First-principles data

[r2SCAN+rVV10] BErH6 in P-1, #2 (remark: 4f levels left out): computed minimum direct energy gap = 2.62 eV
[hybrid DFT (HSE06)] Ir2AsP3 in P21: computed minimum direct energy gap = 2.07 eV, computed E_g (with SOC) = 1.25 eV
[r2SCAN+rVV10] Au3SbSe4 in C2/c, no spin: computed minimum direct energy gap = 0.38 eV
[hybrid DFT (HSE06)] K2CaY2Te5 in R3m: computed minimum direct energy gap = 1.77 eV, computed E_g (with SOC) = 1.05 eV